alpha-Al2O3 [R-3c], Co on Al's site, charge +1, spin 1/2, about C3 symmetry, nucleus: Al with 6 O at 1.84 to 1.98 Å, 2.8 Å from the atom with the most spin, mean of 3 alike by r2SCAN on HSE06 geometries -> local spin population from Voronoi analysis 0.001 electrons
carbon [Fd3̄m, No. 227], Pd on a lattice site (Pd_C), charge 0, spin 1, about C3v symmetry, nucleus: Pd with 7 C at 1.85 to 2.50 Å, part of the defect and with the most spin by DD-PBE0 on HSE06 geometries -> local spin population from Voronoi analysis 0.500 electrons
monoclinic hafnium(IV) oxide [P2₁/c, No. 14], Lu–Ta defect pair (Lu_Hf–Ta_Hf), charge -1, spin 1/2, about C1 symmetry, nucleus: Hf with 7 O at 2.04 to 2.24 Å, 3.41 Å from the atom with the most spin by hybrid DFT (HSE06) -> local spin population from Voronoi analysis 0.008 electrons, integrated s spin density inside the atomic PAW sphere 0.001 electrons, atomic d spin population ρd (PAW sphere) 0.007 electrons
3C-carborundum, Ni substituting for Si (Ni_Si), 3C polytype, charge +1, spin 1/2, about C3v symmetry, nucleus: Si with 4 C at 1.88 to 1.89 Å, 3.07 Å from the atom with the most spin, mean of 3 alike by PBEsol on HSE06 geometries -> local spin population from Voronoi analysis 0.009 electrons
zinc-blende SiGe [F-43m], Sn on Ge's site next to a vacancy of Si, an ordered alloy, charge 0, spin 1, about C3v symmetry, nucleus: Si with 4 Ge at 2.40 Å, 6.09 Å from the atom with the most spin, mean of 6 alike by PBEsol on HSE06 geometries (remark: the ground state is unsure; probably depends on the cell's size) -> local spin population from Voronoi analysis 0.013 electrons
monoclinic zirconium(IV) oxide [P2₁/c, No. 14], Ta substituting for Zr (Ta_Zr), charge 0, spin 1/2, about C1 symmetry, nucleus: Zr with 7 O at 2.06 to 2.27 Å, 3.47 Å from the atom with the most spin by PBEsol on HSE06 geometries -> local spin population from Voronoi analysis 0.029 electrons
hafnium zirconate [Pc, No. 7], C–W defect pair (C_O–W_Hf), polar orthorhombic phase, Hf and Zr in alternate (001) planes, charge +1, spin 1/2, on the O site with 2 Hf and 1 Zr at a mean 2.11 Å, about C1 symmetry, nucleus: W with 1 C at 1.85 Å and 6 O at 1.99 to 2.28 Å, part of the defect, 1.85 Å from the atom with the most spin by hybrid DFT (HSE06) (remark: this charge is never the stable one) -> local spin population from Voronoi analysis 0.195 electrons, integrated s spin density inside the atomic PAW sphere 0.010 electrons, atomic p spin population ρp (PAW sphere) 0.001 electrons, atomic d spin population ρd (PAW sphere) 0.194 electrons, Nf↑ − Nf↓ in the atom's PAW sphere 0.008 electrons
hexagonal gallium mononitride, Rh substituting for Ga (Rh_Ga), charge 0, spin 1, about C3v symmetry, nucleus: Rh with 4 N at 1.99 to 2.07 Å, part of the defect and with the most spin by r2SCAN on HSE06 geometries -> local spin population from Voronoi analysis 1.239 electrons